Simulation summary

| formula | space group | theory | compression modulus [GPa] |
|---|---|---|---|
| RbFeSe2 | C2/c | DFT-r2SCAN | 25 |